Computed values

At the r2SCAN+rVV10 level, the reaction Be (adatom) + Al (top layer) → Be (top layer) + Al (adatom) (incorporation of an adatom) on clean AlN(11-20) (1.07 nm² cell) shows a mean adatom–host bond distance for beryllium of 2.35 Å and an average Be–substrate bond length for Be incorporated in the top layer of 1.82 Å.